Simulation summary

Task: estimate the r2SCAN+rVV10 result for Na2TeBr6 (R-3) (at 300 K).
Answer: median phonon mean free path for heat conduction 7.3 nm, median phonon group velocity (heat-carrying modes) 1.2 km/s and median τ_ph (heat carriers) 6.2 ps

Task: estimate the DFT-r2SCAN result for zircon-type TbVO4 (300 K).
Answer: median phonon mean free path for heat conduction 40 nm, median phonon group velocity (heat-carrying modes) 3.1 km/s and median τ_ph (heat carriers) 12 ps